Computed values

the (011) HgCdNb₂O₇ surface (space group Ima2) was studied in r2SCAN (remark: may be polar), where its γ_surf equals 1.20 J m⁻².
Within r2SCAN, the (11-20) Zr₃Ru₃SiP₂ surface (space group P-62m) is found to have a γ_surf of 2.37 J m⁻².
the (10-1) α-bismuth(III) oxide surface (space group P2₁/c) was studied in r2SCAN, where its γ_surf equals 0.40 J m⁻².
Within r2SCAN, the (010) Rb₃₁BaLaTi₇O₃₂ surface (space group P1) is found to have a γ_surf of 0.43 J m⁻².
Within r2SCAN, the (102) surface of MgGa2SiN4 (space group I-42m) is found to have a γ_surf of 2.19 J m⁻².
The (111) surface of Mg2WPt9 (space group P4/mmm) was studied in r2SCAN, where its γ_surf equals 2.14 J m⁻².
the (001) Ta₅Nb₃O₂₀ surface (space group C2/m) was studied in r2SCAN, where its γ_surf equals 0.65 J m⁻².
Within r2SCAN, the (101) surface of GeS2 (space group I-42d) is found to have a γ_surf of 0.06 J m⁻².